Computed values

With r2SCAN meta-GGA, we obtain for Zn5Ga (space group P-62m) a volume-specific absorption cross-section σ_abs/V of a small sphere in H₂O (400–700 nm) of 5.8 μm²/μm³ and a volume-specific absorption cross-section σ_abs/V of a small sphere in H₂O (700–1350 nm) of 2.6 μm²/μm³.

Calculations on Tb2Pd2Pb (space group P4/mbm) with r2SCAN meta-GGA yield a volume-specific absorption cross-section σ_abs/V of a small sphere in H₂O (400–700 nm) of 15 μm²/μm³ and a volume-specific absorption cross-section σ_abs/V of a small sphere in H₂O (700–1350 nm) of 6.3 μm²/μm³.

With r2SCAN meta-GGA, we obtain for ScFeNi2C (space group P4/mmm) a volume-specific absorption cross-section σ_abs/V of a small sphere in H₂O (400–700 nm) of 16 μm²/μm³ and a volume-specific absorption cross-section σ_abs/V of a small sphere in H₂O (700–1350 nm) of 6.0 μm²/μm³.

With r2SCAN meta-GGA, we obtain for CaRhPdAs2 (space group I-4m2) a volume-specific absorption cross-section σ_abs/V of a small sphere in H₂O (400–700 nm) of 20 μm²/μm³ and a volume-specific absorption cross-section σ_abs/V of a small sphere in H₂O (700–1350 nm) of 7.7 μm²/μm³.

With r2SCAN meta-GGA, we obtain for Sc4Pd5Zn (space group P4/mmm) a volume-specific absorption cross-section σ_abs/V of a small sphere in H₂O (400–700 nm) of 29 μm²/μm³ and a volume-specific absorption cross-section σ_abs/V of a small sphere in H₂O (700–1350 nm) of 6.6 μm²/μm³.

With r2SCAN meta-GGA, we obtain for ScCoIrAl (space group F-43m) a volume-specific absorption cross-section σ_abs/V of a small sphere in H₂O (400–700 nm) of 18 μm²/μm³ and a volume-specific absorption cross-section σ_abs/V of a small sphere in H₂O (700–1350 nm) of 4.4 μm²/μm³.

Calculations on BaMg2In3 (space group P6_3/mmc) with r2SCAN meta-GGA yield a volume-specific absorption cross-section σ_abs/V of a small sphere in H₂O (400–700 nm) of 17 μm²/μm³ and a volume-specific absorption cross-section σ_abs/V of a small sphere in H₂O (700–1350 nm) of 3.7 μm²/μm³.

With r2SCAN meta-GGA, we obtain for ThGa2 (space group I41/amd) a volume-specific absorption cross-section σ_abs/V of a small sphere in H₂O (400–700 nm) of 13 μm²/μm³ and a volume-specific absorption cross-section σ_abs/V of a small sphere in H₂O (700–1350 nm) of 4.8 μm²/μm³.